According to LDA, AgCrTeF2 in P4/mmm (up-up-down magnetic order) (remark: doubtful) has an energy relative to the ferromagnetically initialized state of 50.52 meV per Cr atom.